BaPbP2Se6 (space group P-1) by HSE06 => calculated min. direct gap 2.81 eV